{"formula": "Ba5CaTe6", "sg": "C2/m", "case": "(010) surface, ending in 2 Ba over 2 Te", "xc": "r2SCAN+rVV10", "γ_surf [J/m^2]": 0.65}
{"formula": "YSc2In3Te6", "sg": "C2/m", "case": "(10-1) surface, ending in 2 Te over Te", "xc": "r2SCAN+rVV10", "γ_surf [J/m^2]": 0.41}
{"formula": "barium copper antimonide (BaCuSb)", "sg": "P6_3/mmc", "case": "(0001) face, top layer half a layer of Ba, then CuSb", "xc": "r2SCAN+rVV10", "γ_surf [J/m^2]": 0.98}
{"formula": "intermetallic YTi2Al4(100) surface", "sg": "I4/mmm", "case": "top layer 2 Al, then YTi2", "xc": "DFT (r2SCAN)", "γ_surf [J/m^2]": 1.81}
{"formula": "YAg(CO3)2(11-1) surface", "sg": "C2/c", "case": "top layer YCO2, then O", "xc": "DFT (r2SCAN)", "γ_surf [J/m^2]": 0.74}
{"formula": "Cu3(AsO4)2(001) surface", "sg": "P-1", "case": "top layer 2 O, then Cu", "xc": "DFT (r2SCAN)", "γ_surf [J/m^2]": 0.57}
{"formula": "anhydrite (CaSO4)", "sg": "Cmcm", "case": "(001) face, top layer O, then CaSO2", "xc": "DFT (r2SCAN)", "γ_surf [J/m^2]": 0.43}
{"formula": "C18H30CdN4O6S2(111) surface", "sg": "P-1", "case": "top layer 2 H, then OH (out of OH2), H (out of OH2) and C", "xc": "r2SCAN+rVV10", "γ_surf [J/m^2]": 0.18}
{"formula": "Sr2CaBN3(101) surface", "sg": "P4/mmm", "case": "top layer half a layer of Ca, then Sr", "xc": "DFT (r2SCAN)", "γ_surf [J/m^2]": 1.00}
{"formula": "Sc2NiGeSi(20-1) surface", "sg": "C2/m", "case": "top layer Sc, then Si", "xc": "DFT (r2SCAN)", "γ_surf [J/m^2]": 1.24}
{"formula": "MnPSe3(0001) surface", "sg": "R-3", "case": "top layer 3 Se, then P", "xc": "r2SCAN+rVV10", "γ_surf [J/m^2]": 0.14}
{"formula": "zirconium vanadium fluoride (ZrVF6)", "sg": "Fm-3m", "case": "(100) face, top layer half a layer of F, then ZrVF4, 2 F and ZrVF4", "xc": "r2SCAN+U", "γ_surf [J/m^2]": 0.46}
{"formula": "intermetallic CrFe2Rh(101) surface", "sg": "I4/mmm", "case": "top layer half a layer of Cr, then Fe", "xc": "DFT (r2SCAN)", "γ_surf [J/m^2]": 2.30}
{"formula": "damiaoite (PtIn2)", "case": "(111) face, top layer In, then Pt", "xc": "DFT (r2SCAN)", "γ_surf [J/m^2]": 0.87}
{"formula": "intermetallic Y3Pt(100) surface", "sg": "Pnma", "case": "top layer Y, then Pt", "xc": "DFT (r2SCAN)", "γ_surf [J/m^2]": 1.19}
{"formula": "CoSb2-type RhP2(100) surface", "case": "top layer P, then Rh", "xc": "DFT (r2SCAN)", "γ_surf [J/m^2]": 1.18}
{"formula": "intermetallic Ba2Pd5In4(111) surface", "sg": "Fmmm", "case": "top layer half a layer of Pd, then Ba", "xc": "DFT (r2SCAN)", "γ_surf [J/m^2]": 0.80}
{"formula": "zinc indium gallium oxide (Zn2InGaO5)", "sg": "P6_3/mmc", "case": "(11-20) face, top layer Zn2InGaO5, then Zn2InGaO5", "xc": "DFT (r2SCAN)", "γ_surf [J/m^2]": 1.23}
{"formula": "Heusler Ni2ZrIn(110) surface", "case": "top layer Ni2ZrIn, then Ni2ZrIn", "xc": "DFT (r2SCAN)", "γ_surf [J/m^2]": 1.62}
{"formula": "bismuth tungsten oxide (Bi6WO12)", "sg": "R-3", "case": "(14-50) face, top layer 2 Bi (out of Bi6WO4), then 2 O, 2 O, Bi4WO4 (out of Bi6WO4) and 2 O", "xc": "DFT (r2SCAN)", "γ_surf [J/m^2]": 0.30}
{"formula": "lanthanum lutetium oxide (LaLuO3)", "sg": "Pnma", "case": "(100) face, top layer 2 O, then LaO", "xc": "DFT (r2SCAN)", "γ_surf [J/m^2]": 1.19}
{"formula": "intermetallic Y3Ga9Al2(001) surface", "sg": "Immm", "case": "top layer Y, then 2 Ga", "xc": "DFT (r2SCAN)", "γ_surf [J/m^2]": 0.75}
{"formula": "D03 LaMg3(100) surface", "case": "top layer half a layer of Mg, then LaMg", "xc": "DFT (r2SCAN)", "γ_surf [J/m^2]": 1.01}
{"formula": "C6H5Br3Se(010) surface", "sg": "C2/c", "case": "top layer half a layer of Br, then 2 Se", "xc": "r2SCAN+rVV10", "γ_surf [J/m^2]": 0.17}